Computed values

## HfRh3(111) [Pm-3m], t_film = 9.1 Å
PW91 results
DOS within ~0.2 eV of EF: 1.038 states/eV per atom